Computed values

| Crystal | Space group | Case | Theory | Result |
|---|---|---|---|---|
| CaB12 (calcium boride) | No. 225 | - | r²SCAN | small-sphere absorption in water over the 400–700 nm range 9.4 μm²/μm³; small-sphere absorption in water over the 700–1350 nm range 3.5 μm²/μm³ |
| kalicinite (KHCO3) | - | - | r2SCAN+rVV10 | average volume of potassium atoms by Bader partitioning 18.8 Å³; average volume of hydrogen atoms by Bader partitioning 1.3 Å³; average volume of carbon atoms by Bader partitioning 3.3 Å³; average volume of oxygen atoms by Bader partitioning 16.3 Å³ |
| Sr3TcN3 (strontium technetium nitride) | No. 148 | - | r²SCAN | Tc–N nearest-neighbor distance 1.89 angstrom; Sr–N nearest-neighbor distance 2.68 angstrom |
| C2H10N2O8P2Zn2 | No. 15 | - | r2SCAN+rVV10 | Zn NQCC (absolute value) 7.74 MHz; highest pure quadrupole resonance frequency of zinc 2.16 MHz; main component Vzz of the EFG tensor at C 3.91 ×10²¹ V/m²; quadrupole asymmetry parameter for carbon 0.40; main component Vzz of the EFG tensor at P 0.82 ×10²¹ V/m²; quadrupole asymmetry parameter for phosphorus 0.57 |
| NaMgIrH6 | P-43m | - | r2SCAN shifted to the HSE06 gap | refractive index n (λ → ∞) 1.99; electronic dielectric constant 3.96; 589 nm refractive index 2.03; Abbe number (νd) 34; direct-transition absorption onset at α = 1 × 10⁴ cm⁻¹ 5.53 eV; computed absorption onset relative to the band gap 0.71 eV |
| LaNiRhIn2 | P4/nmm | - | r²SCAN | small-sphere absorption in water over the 400–700 nm range 21 μm²/μm³; small-sphere absorption in water over the 700–1350 nm range 6.0 μm²/μm³ |
| NaFeCl3 (sodium iron chloride) | No. 11 | - | r2SCAN+U+rVV10 | density-of-states mass of conduction electrons 13 m₀; effective density of states in the conduction band at 300 K 1.1e+21 cm⁻³; energy distance to the next-lowest conduction band with the same spin orientation 0.00 eV; hole mass 25 m₀; valence band DOS mass 21 m₀; effective density of states for holes at T = 300 K 2.5e+21 cm⁻³ |
| Sc3PdSi3 | C2/m | - | r²SCAN | unscreened Drude plasma energy 2.58 eV; minimum unscreened ħω_p over polarizations 2.22 eV; lowest plasmon energy 16.00 eV; solar absorptance of an opaque sample 49 %; visible light transmission (VLT) through a 10 nm film 28 %; bandwidth of hyperbolic dispersion 0.00 eV |
| intermetallic Cu3Ag | No. 12 | - | r²SCAN | average interband ε₂ between 800 and 2500 nm 19 |
| La3Zr | I4/mmm | - | r²SCAN | ε′(633 nm) -15; imaginary relative permittivity (2nk) at 633 nm 25 |
| Pb3Bi2Se6 (lead bismuth selenide) | No. 166 | - | r2SCAN+rVV10 | average volume of lead atoms by Bader partitioning 25.3 Å³; average volume of bismuth atoms by Bader partitioning 24.8 Å³; average volume of selenium atoms by Bader partitioning 32.1 Å³ |
| C28H24N2O2S | No. 5 | - | r2SCAN+rVV10 | energy spacing of the two uppermost valence bands 0.07 eV |
| intermetallic NbVNi6 | No. 25 | - | r²SCAN | second-order elastic constant C44 88.5 GPa; second-order elastic constant C55 74.0 GPa; second-order elastic constant C66 51.2 GPa |
| Rb2CuAmCl6 (rubidium copper americium chloride) | No. 12 | - | r2SCAN+rVV10 | ħω_p 0.70 eV; rms band velocity at the Fermi level 1.14 ×10⁵ m/s; ρλ 138 ×10⁻¹⁶ Ω m²; lowest plasma frequency ωp 0.23 eV; largest intraband plasma frequency 0.86 eV; ρ0λ along the best axis 93.7 ×10⁻¹⁶ Ω m² |
| intermetallic ScZnGa2 | No. 63 | - | r²SCAN | absorptive part of the interband relative permittivity at 3 eV 24; absorptive part of the interband relative permittivity at 5 eV 8.6 |
| intermetallic BaY3Ru | No. 194 | - | r²SCAN | total magnetic moment per atom 0.12 Bohr magnetons per atom |
| TiNbGa | P63/mmc | - | r²SCAN | E_f -0.47 eV atom⁻¹ |
| Ge1 Pd2 Si1 Sr1 | No. 107 | - | r²SCAN | V/N 19.2 Å^3/atom |
| Hf3Si (hafnium silicide) | No. 139 | - | r²SCAN | average volume of hafnium atoms by Bader partitioning 18.1 Å³; average volume of silicon atoms by Bader partitioning 24.1 Å³ |
| LaPd4Al | Cmmm | - | r²SCAN | small-sphere absorption in water over the 400–700 nm range 19 μm²/μm³; small-sphere absorption in water over the 700–1350 nm range 5.1 μm²/μm³ |
| GdNiGe3 (gadolinium nickel germanide) | No. 65 | - | r²SCAN | partial DOS of Gd 5d states at EF per eV and Gd atom 0.36; partial DOS of Gd 4f states at EF per eV and Gd atom 0.033; partial DOS of Ni 3d states at EF per eV and Ni atom 0.27; partial DOS of Ge 4s states at EF per eV and Ge atom 0.020; partial DOS of Ge 4p states at EF per eV and Ge atom 0.14 |
| CsLiDy2S4 (cesium lithium dysprosium sulfide) | No. 63 | - | r2SCAN+rVV10 | E_f -2.15 eV atom⁻¹ |
| intermetallic ScZnInSn | No. 47 | - | r²SCAN | bandwidth of hyperbolic dispersion 0.00 eV; average interband ε₂ between 800 and 2500 nm 34 |
| Br6 H2 Pd1 | No. 15 | - | HSE | computed smallest valence-to-conduction band separation at the same k-point 1.74 eV; computed Eg^SOC 1.69 eV |
| F6 S2 Sn1 Zn3 | No. 164 | 119Sn Mössbauer parameters | r²SCAN | δIS (Sn, rel. to CaSnO3 or SnO2) -0.22 mm/s; Sn Mössbauer ΔEQ 0.05 mm/s; main component Vzz of the EFG tensor at Sn -0.56 ×10²¹ V/m²; quadrupole asymmetry parameter for tin 0.00 |
| EuCoOS | P63mc | - | r²SCAN | Bader partial charge averaged over Eu sites 1.68 e; Bader partial charge averaged over Co sites 0.88 e; Bader partial charge averaged over O sites -1.34 e; Bader partial charge averaged over S sites -1.21 e |
| Cl6 H1 Np1 | No. 2 | - | r2SCAN+rVV10 | electron band mass 22.00 m₀ |
| intermetallic Ca4Pt2Cu | No. 166 | - | r²SCAN | ρλ along the worst axis 25.6 ×10⁻¹⁶ Ω m² |
| La3CuGe2 (lanthanum copper germanide) | No. 62 | - | r²SCAN | partial DOS of La 5d states at EF per eV and La atom 0.59; partial DOS of La 4f states at EF per eV and La atom 0.054; partial DOS of Cu 3d states at EF per eV and Cu atom 0.064; partial DOS of Ge 4s states at EF per eV and Ge atom 0.008; partial DOS of Ge 4p states at EF per eV and Ge atom 0.13 |
| BaRu2Sb2 (barium ruthenium antimonide) | No. 139 | - | r2SCAN+rVV10 | partial DOS of Ba 5d states at EF per eV and Ba atom 0.16; partial DOS of Ru 4d states at EF per eV and Ru atom 0.40; partial DOS of Sb 5s states at EF per eV and Sb atom 0.040; partial DOS of Sb 5p states at EF per eV and Sb atom 0.22 |
| Al2 Cu2 Hf1 Ni2 V1 | No. 115 | - | r²SCAN | main component Vzz of the EFG tensor at Hf -3.19 ×10²¹ V/m²; quadrupole asymmetry parameter for hafnium 0.09; Hf NQCC (absolute value) 260 MHz; highest pure quadrupole resonance frequency of hafnium 55.6 MHz; main component Vzz of the EFG tensor at V 1.39 ×10²¹ V/m²; quadrupole asymmetry parameter for vanadium 0.10 |
| Ba2FeF6 (barium iron fluoride) | No. 64 | - | r2SCAN+U shifted to the HSE06 gap | refractive index n (λ → ∞) 1.52; electronic dielectric constant 2.30; 589 nm refractive index 1.53; birefringence in the long-wavelength limit 0.010; birefringence at 589 nm 0.012; Abbe number (νd) 68 |